Calculations on bis(ethylbenzene)molybdenum adsorbed on bare (0001) face of ruthenium (1.01 nm² cell) with optB88-vdW//r2SCAN+rVV10 (remark: not checked against measurements; a structure isn't fully relaxed; crowded by its periodic images; the adsorbed molecule has a nearly broken bond) yield a molecular adsorption energy (negative if bound) of -2.69 eV. With rev-vdW-DF2//r2SCAN+rVV10, we obtain for tricarbonyl(trimethylenemethane)ruthenium adsorbed on a full inhibitor layer of ethanol (bound by EtOH → C2H5O* + ½ H2; 6.7 per nm²), less one molecule per cell, on bare TiN(100) (1.78 nm² cell) (remark: not checked against measurements) a molecular adsorption energy (negative if bound) of -0.50 eV. Calculations on MoCl5 adsorbed on a full inhibitor layer of butanethiol (bound by BuSH → C4H9S* + ½ H2; 6.1 per nm²) on bare Cu(111) (1.48 nm² cell) with r2SCAN+rVV10 (remark: not checked against measurements; the adsorbed precursor is ionized, so this holds only at about one per cell) yield a molecular adsorption energy (negative if bound) of -1.27 eV. Calculations on (2,4-dimethylpentadienyl)(ethylcyclopentadienyl)ruthenium adsorbed on a full inhibitor layer of (dimethylamino)trimethylsilane (bound by SiMe3(NMe2) + H* → SiC3H9* + C2H7N; 0.7 per nm²) on methylated amorphous SiO2 with 2.8 Si-CH3/nm² and 1.4 OH/nm² (model of SiOCH) (1.45 nm² cell) with HSE06-D3(BJ)//r2SCAN+rVV10 (remark: not checked against measurements; one patch of a glass that a learned potential made; the slab may have a lower form) yield a molecular adsorption energy (negative if bound) of -0.77 eV. With rev-vdW-DF2//r2SCAN+rVV10, we obtain for bis(ethylcyclopentadienyl)ruthenium adsorbed on a full inhibitor layer of hexafluoroacetylacetone (enol) (bound by Hhfac + NH2* → C5HO2F6* + NH3; 1.7 per nm²) on a-Si3N4 with 4.3 NH2/nm² and 4.3 NH/nm² (1.16 nm² cell) (remark: not checked against measurements; one patch of a glass that a learned potential made; the slab has a lower form) a molecular adsorption energy (negative if bound) of -0.57 eV. Calculations on MoO2Cl2 adsorbed on a full inhibitor layer of 1,2-ethanedithiol (bound by ethanedithiol + OH* → C2H5S2* + H2O; 2.7 per nm²) on amorphous Al2O3 with 7.2 OH per nm² (1.11 nm² cell) with r2SCAN+rVV10 (remark: not checked against measurements; includes a rearrangement of the surface; one patch of a glass that a learned potential made; the slab has a lower form) yield a molecular adsorption energy (negative if bound) of -1.09 eV. With optB88-vdW//r2SCAN+rVV10, we obtain for 3-hexyne adsorbed on hydroxylated ZrO2(-111) in the monoclinic phase, with 4.5 bridging OH/nm² (1.33 nm² cell) (remark: not checked against measurements) a molecular adsorption energy (negative if bound) of -0.88 eV. With r2SCAN+rVV10, we obtain for tetrakis(dimethylamido)hafnium adsorbed on a full inhibitor layer of diethyl sulfide (bound by Et2S → C2H5S* + C2H5*; 2.7 per nm²) on bare (110) face of tungsten (1.48 nm² cell) (remark: not checked against measurements) a molecular adsorption energy (negative if bound) of -0.77 eV. With r2SCAN+rVV10, we obtain for bis(ethylbenzene)molybdenum adsorbed on a full inhibitor layer of ethanol (bound by EtOH → C2H5O* + ½ H2; 5.9 per nm²), less one molecule per cell, on bare (110) face of molybdenum (1.54 nm² cell) (remark: not checked against measurements; the reference layer relaxed to a lower form) a molecular adsorption energy (negative if bound) of -0.80 eV. Calculations on HfCl4 adsorbed on a full inhibitor layer of acetic acid (bound by AcOH + OH* → C2H3O2* + H2O; 4.1 per nm²) on a-MoO3 with 4.1 OH/nm² (Mo native oxide model) (1.46 nm² cell) with rev-vdW-DF2//r2SCAN+rVV10 (remark: not checked against measurements; a structure isn't fully relaxed; includes a rearrangement of the surface; one patch of a glass that a learned potential made; the reference layer relaxed to a lower form) yield a molecular adsorption energy (negative if bound) of -1.02 eV. Calculations on tetrakis(dimethylamido)hafnium adsorbed on a full inhibitor layer of chlorotrimethylsilane (bound by SiMe3Cl + H* → SiC3H9* + HCl; 2.5 per nm²) on a-HfO2 slab with 6.7 surface OH per nm² (1.19 nm² cell) with rev-vdW-DF2//r2SCAN+rVV10 (remark: not checked against measurements; one patch of a glass that a learned potential made) yield a molecular adsorption energy (negative if bound) of -0.73 eV. With optB88-vdW//r2SCAN+rVV10, we obtain for dimethylbis(methylcyclopentadienyl)hafnium adsorbed on a-Ta2O5 slab with 4.7 surface OH per nm² (1.27 nm² cell) (remark: not checked against measurements; one patch of a glass that a learned potential made; the slab has a lower form) a molecular adsorption energy (negative if bound) of -1.59 eV. With rev-vdW-DF2//r2SCAN+rVV10, we obtain for tricarbonyl(1,3-cyclohexadiene)ruthenium adsorbed on bare (111) face of platinum (1.07 nm² cell) (remark: this method missed its lab check on desorption; its electronic state is in doubt; the adsorbed molecule has a nearly broken bond) a molecular adsorption energy (negative if bound) of -2.51 eV. With optB88-vdW//r2SCAN+rVV10, we obtain for butylphosphonic acid adsorbed on NH2/NH3-terminated AlN(0001), with NH2 on 3/4 and NH3 on 1/4 of the topmost Al atoms (1.00 nm² cell) (remark: not checked against measurements; the polar slab has an unscreened field) a molecular adsorption energy (negative if bound) of -1.06 eV. Calculations on bis(ethylcyclopentadienyl)ruthenium adsorbed on a full inhibitor layer of butanethiol (bound by BuSH + OH* → C4H9S* + H2O; 5.6 per nm²), less one molecule per cell, on Cu2O(100) with 5.6 bridging OH/nm² (model of native copper oxide) (1.43 nm² cell) with rev-vdW-DF2//r2SCAN+rVV10 (remark: not checked against measurements) yield a molecular adsorption energy (negative if bound) of -0.61 eV.